Simulation summary

At the r²SCAN level, La2HfO5 [Cmcm] (at 600 K) shows an a-axis κph within one 100 nm crystallite of 2.7 W m⁻¹ K⁻¹, a lattice thermal conductivity along the b axis within a single 100 nm grain of 1.8 W m⁻¹ K⁻¹ and a grain-interior phonon thermal conductivity parallel to c at 100 nm grain size of 2.7 W m⁻¹ K⁻¹.
According to r²SCAN, Sm3BeCrS7 [P6_3] (at 600 K) has a phononic part of the thermal conductivity of 1.3 W m⁻¹ K⁻¹, a lattice thermal conductivity κ_pure of isotopically pure material of 1.3 W m⁻¹ K⁻¹, a κ_lat (grain size 100 nm) of 1.1 W m⁻¹ K⁻¹, a thermal diffusivity due to phonons of 0.69 mm²/s, an isochoric heat capacity per unit volume of 1.93 MJ/(m³ K) and a heat-capacity-weighted phonon–phonon linewidth in per cent of frequency of 3.6.